| compound | symmetry | method | result |
|---|---|---|---|
| rhombohedral Na2LiRhCl6 | R3, #146 | DFT (r2SCAN) | hole mass (in the ab plane) 6.3 m_e; hole mass (along c) 9.0 m_e |
| monoclinic K5AgBr6 | C2/m, #12 | r²SCAN+rVV10 | hole mass (along [10−1]) 6.1 m_e; hole mass (along [101]) 14 m_e |
| PuSeI | Pmmn | r²SCAN+rVV10 | hole mass (along b) 2.4 m_e; hole mass (along a) 39 m_e |
| monoclinic potassium erbium double tungstate | - | DFT (r2SCAN) | hole mass (at 11° from the normal to the ab plane) 3.4 m_e; hole mass (at 11° from a) 4.4 m_e; hole mass (along b) 24 m_e |
| trigonal Cs3K2CeF9 | P-3m1, #164 | DFT (r2SCAN) | hole mass (in the ab plane) 12 m_e |
| LiInAs | P-3m1 | DFT (r2SCAN) | hole mass (in the ab plane) 0.94 m_e; hole mass (along c) 0.057 m_e |
| trigonal CsSrIrH6 | P312, #149 | DFT (r2SCAN) | hole mass (in the ab plane) 32 m_e; hole mass (along c) 49 m_e |
| RbWBr6 | C2/c | r²SCAN+U+rVV10 | hole mass (at 3° from c) 1.5 m_e; hole mass (along b) 2.0 m_e; hole mass (at 3° from the normal to the bc plane) 6.0 m_e |
| monoclinic Tl2CeBr2Cl4 | C2/m, #12 | r²SCAN+rVV10 | hole mass (along b) 1.3 m_e; hole mass (at 3° from the normal to the bc plane) 2.3 m_e; hole mass (at 3° from c) 8.0 m_e |
| triclinic Li3Fe2TiO6 | P-1, #2 | r²SCAN+U | hole mass (at 22° from the normal to the ab plane) 38 m_e |
| monoclinic RbSc5S8 | C2/m, #12 | DFT (r2SCAN) | hole mass (at 6° from a) 0.50 m_e; hole mass (along b) 0.63 m_e; hole mass (at 6° from the normal to the ab plane) 4.4 m_e |
| monoclinic BaSr2CdBr8 | P2/m, #10 | r²SCAN+rVV10 | hole mass (at 17° from [101]) 3.5 m_e; hole mass (along b) 16 m_e; hole mass (at 18° from [10−1]) 16 m_e |